MVS gives a substitutional In impurity at the vanadium site in trigonal HfVS4 (space group P-3m1) (1 in 6) a N(E) within ~0.4 eV of E_F of 0.341 states/eV per atom, a spin polarization near the Fermi level of 87.50 %, a net spin magnetization integrated over the cell of 4.01 Bohr magnetons and a largest on-site spin moment of 1.309 Bohr magnetons.